| Compound | System | Theory | Remark | Result |
|---|---|---|---|---|
| amorphous oxide of Ga and Zn in the atomic ratio 2:1 | O atom (neighbours Ga at 1.88 Å (which has 4 O), Ga at 1.92 Å (4 O), Zn at 2.05 Å (4 O), Zn at 2.11 Å (4 O)), defect-free, melt-quenched sample 6, broadened by 1 eV, energy scale aligned to the experimental peak of ZnO | r2SCAN with a full core hole | such values missed their lab check; a learned potential made the glass | O K-edge onset energy (σ = 0.25 Mb) 533.03 eV; normalized first moment of the O K-edge XAS spectrum over 528–548 eV 538.75 eV; O K-edge NEXAFS peak position (1st of 2) 534.7 eV; O K-edge XAS peak position (peak 2 of 2) 538.8 eV |
| amorphous In-Ga-Zn oxide (In:Ga:Zn = 10:1:1) | random O atom, defect-free | r2SCAN with half a core hole | such values missed their lab check; a learned potential made the glass | O K-edge onset (σ = 0.25 Mb, 1 eV broadening, calibrated to expt. ZnO peak, avg. of 56 sites) 531.37 eV; O K-edge XANES onset energy (minimum across 56 sites, 0.25 Mb cross-section criterion, 1 eV broadening, energy scale aligned with the measured ZnO peak) 530.70 eV; onset energy E_onset of the O K absorption edge at 0.25 Mb (largest of 56 site values, 1 eV broadening, calibrated against the measured ZnO peak) 532.25 eV; standard deviation (1σ) of the O K-edge absorption onset over 56 sites 0.39 eV; mean O K-edge leading-edge position at 0.25 Mb for the 5 sites with 2 In and 1 Ga in the first coordination shell (1 eV broadening, calibrated to the experimental ZnO peak position) 531.50 eV; mean O K-edge leading-edge position at 0.25 Mb for the 3 sites with 2 In and 1 Zn in the first coordination shell (1 eV broadening, calibrated to the experimental ZnO peak position) 530.93 eV |
| amorphous In-Zn oxide (In:Zn = 1:3) | O atom (neighbours Zn at 1.96 Å (which has 4 O), Zn at 2.01 Å (4 O), Zn at 2.03 Å (4 O), In at 2.14 Å (5 O)), defect-free, quenched sample 7, 1 eV broadening, energy scale calibrated to ZnO's measured peak | r2SCAN with half a core hole | such values missed their lab check; a learned potential made the glass | O K-edge onset energy (σ = 0.25 Mb) 531.83 eV; normalized first moment of the O K-edge XAS spectrum over 528–548 eV 538.76 eV; O K-edge NEXAFS peak position (1st of 3) 534.6 eV; O K-edge XAS peak position (peak 2 of 3) 536.7 eV; energy position of peak 3 of 3 in the O K-edge absorption spectrum 545.4 eV |
| amorphous In-Ga-Zn-O (In:Ga:Zn = 1:1:2) | O atom (neighbours Zn at 1.92 Å (which has 4 O), Zn at 1.97 Å (4 O), Zn at 2.01 Å (4 O), In at 2.29 Å (6 O)), defect-free, melt-quenched sample 6, broadened by 1 eV, energy scale aligned to the experimental peak of ZnO | r2SCAN with half a core hole | such values missed their lab check; a learned potential made the glass | O K-edge onset energy (σ = 0.25 Mb) 531.85 eV; normalized first moment of the O K-edge XAS spectrum over 528–548 eV 538.95 eV; O K-edge NEXAFS peak position (1st of 2) 535.0 eV; O K-edge XAS peak position (peak 2 of 2) 543.3 eV |
| amorphous In-Ga-Zn-O (In:Ga:Zn = 1:3:6) | O atom (neighbours Ga at 1.84 Å (which has 4 O), Zn at 1.84 Å (3 O), Ga at 1.87 Å (4 O); 3.2 Å from the defect) at an O vacancy (charge +2; the missing O was bonded to 2 Ga and 1 Zn; nearest metals Ga at 1.8 Å, Zn at 1.9 Å, Ga at 2.7 Å, In at 3.1 Å and Zn at 3.1 Å), 1 eV line broadening, absolute energy scale set by the measured peak of ZnO | r2SCAN with half a core hole | such values missed their lab check; a learned potential made the glass | O K-edge onset energy (σ = 0.25 Mb) 532.69 eV; normalized first moment of the O K-edge XAS spectrum over 528–548 eV 539.54 eV; O K-edge NEXAFS peak position (1st of 4) 535.4 eV; O K-edge XAS peak position (peak 2 of 4) 537.5 eV; energy position of peak 3 of 4 in the O K-edge absorption spectrum 540.5 eV; E_peak (O K-edge XAS, peak 4 of 4) 545.2 eV |
| amorphous In-Ga oxide (In:Ga = 1:5) | O atom (neighbours Ga at 1.88 Å (which has 5 O), Ga at 1.96 Å (5 O), In at 2.19 Å (6 O), In at 2.33 Å (6 O)), defect-free, quenched sample 4, 1 eV broadening, energy scale calibrated to ZnO's measured peak | LAK with a full core hole on r2SCAN geometries | such values missed their lab check; a learned potential made the glass | O K-edge onset energy (σ = 0.25 Mb) 532.71 eV; normalized first moment of the O K-edge XAS spectrum over 528–548 eV 538.89 eV; O K-edge NEXAFS peak position (1st of 3) 534.1 eV; O K-edge XAS peak position (peak 2 of 3) 536.9 eV; energy position of peak 3 of 3 in the O K-edge absorption spectrum 541.2 eV |
| amorphous In-Ga-Zn-O (In:Ga:Zn = 1:2:1) | O atom (of a hydroxyl; neighbours Ga at 1.89 Å (which has 4 O), Ga at 1.97 Å (5 O); H at 0.984 Å; 0.98 Å from the defect) at interstitial H (charge +1; as a hydroxyl; nearest metals Ga at 2.3 Å, Ga at 2.4 Å, In at 2.8 Å, Ga at 2.9 Å and In at 3.0 Å), 1 eV line broadening, absolute energy scale set by the measured peak of ZnO | LAK with a full core hole on r2SCAN geometries | such values missed their lab check; a learned potential made the glass; includes a lasting rearrangement of the glass | O K-edge onset energy (σ = 0.25 Mb) 534.24 eV; normalized first moment of the O K-edge XAS spectrum over 528–548 eV 539.30 eV; O K-edge NEXAFS peak position (1st of 2) 537.2 eV; O K-edge XAS peak position (peak 2 of 2) 542.2 eV |
| amorphous oxide of In and Zn in the atomic ratio 1:2 | O atom (neighbours Zn at 1.90 Å (which has 4 O), Zn at 1.94 Å (4 O), Zn at 1.98 Å (4 O), Zn at 1.98 Å (4 O)), defect-free, melt-quenched sample 5, broadened by 1 eV, energy scale aligned to the experimental peak of ZnO | r2SCAN with a full core hole | such values missed their lab check; a learned potential made the glass | O K-edge onset energy (σ = 0.25 Mb) 532.33 eV; normalized first moment of the O K-edge XAS spectrum over 528–548 eV 538.60 eV; energy of the sole O K-edge XANES peak 536.9 eV |
| amorphous oxide of Ga and Zn in the atomic ratio 1:2 | O atom (neighbours Ga at 1.83 Å (which has 5 O), Zn at 1.92 Å (4 O), Zn at 1.93 Å (3 O); 2.93 Å from the defect) at an O vacancy (charge 0; the missing O was bonded to 1 Ga and 3 Zn; nearest metals Zn at 1.4 Å, Zn at 1.8 Å, Zn at 1.8 Å, Ga at 3.2 Å and Zn at 3.2 Å), 1 eV line broadening, absolute energy scale set by the measured peak of ZnO | r2SCAN with a full core hole | such values missed their lab check; a learned potential made the glass; includes a lasting rearrangement of the glass | O K-edge onset energy (σ = 0.25 Mb) 532.51 eV; normalized first moment of the O K-edge XAS spectrum over 528–548 eV 538.42 eV; O K-edge NEXAFS peak position (1st of 2) 536.2 eV; O K-edge XAS peak position (peak 2 of 2) 544.6 eV |
| a-Ga₂O₃ | O atom (neighbours Ga at 1.84 Å (which has 4 O), Ga at 1.94 Å (6 O), Ga at 2.02 Å (6 O), Ga at 2.22 Å (5 O)), defect-free, melt-quenched sample 8, broadened by 1 eV, energy scale aligned to the experimental peak of ZnO | r2SCAN with a full core hole | such values missed their lab check; a learned potential made the glass | O K-edge onset energy (σ = 0.25 Mb) 533.11 eV; normalized first moment of the O K-edge XAS spectrum over 528–548 eV 539.20 eV; O K-edge NEXAFS peak position (1st of 3) 535.5 eV; O K-edge XAS peak position (peak 2 of 3) 537.5 eV; energy position of peak 3 of 3 in the O K-edge absorption spectrum 539.9 eV |
| amorphous In-Ga-Zn-O (In:Ga:Zn = 2:3:1) | O atom (neighbours Ga at 1.85 Å (which has 4 O), Ga at 2.00 Å (5 O), In at 2.10 Å (6 O)), defect-free, melt-quenched sample 8, broadened by 1 eV, energy scale aligned to the experimental peak of ZnO | LAK with a full core hole on r2SCAN geometries | such values missed their lab check; a learned potential made the glass | O K-edge onset energy (σ = 0.25 Mb) 532.01 eV; normalized first moment of the O K-edge XAS spectrum over 528–548 eV 538.79 eV; O K-edge NEXAFS peak position (1st of 2) 534.4 eV; O K-edge XAS peak position (peak 2 of 2) 541.0 eV |
| amorphous InGaZnO₄ cooled from the melt at 3 K/ps | O atom (neighbours Ga at 1.82 Å (which has 4 O), Zn at 2.03 Å (4 O), In at 2.10 Å (6 O)), defect-free, melt-quenched sample 5, broadened by 1 eV, energy scale aligned to the experimental peak of ZnO | r2SCAN with half a core hole | such values missed their lab check; a learned potential made the glass | O K-edge onset energy (σ = 0.25 Mb) 532.15 eV; normalized first moment of the O K-edge XAS spectrum over 528–548 eV 538.74 eV; O K-edge NEXAFS peak position (1st of 2) 534.9 eV; O K-edge XAS peak position (peak 2 of 2) 538.7 eV |